Simulation summary

Within PBEsol+D3(BJ), tetragonal K1 La1 O6 Zr2 (space group I-42m, no. 121) is found to have a heat of formation of -3.31 eV atom⁻¹.
A sheet of LaNbSe6 was studied in LDA, where its heat of formation equals -0.82 eV atom⁻¹.
monoclinic Al1 As2 B3 Bi2 (space group Cm, no. 8) was studied in GGA-PBE, where its heat of formation equals 0.44 eV atom⁻¹.
tetragonal Br4 Cl2 Cs2 Sn1 (space group I4/mmm, no. 139) was studied in MACE-MPA-0 (machine-learned potential), where its heat of formation equals -1.50 eV atom⁻¹.